Simulation summary

formula, space group, theory, result
ScSb3S6, R-3, DFT (PBEsol), electron band mass 0.66 mₑ
BaAu2Al3, P6/mmm, r2SCAN meta-GGA, basal-plane ρe-ph at 300 K 20.44 μΩ·cm; e-ph resistivity at 300 K (I ∥ c) 11.19 μΩ·cm; λe-ph 0.499; electron MFP at 300 K 9.676 nm